BaBe2N2 (I4/mcm)
functional: r2SCAN meta-GGA
total magnetic moment per atom: 0.00 μ_B/atom

MnPd2As (Fm-3m), (110) facet
functional: r2SCAN meta-GGA
E_surf: 0.90 J/m²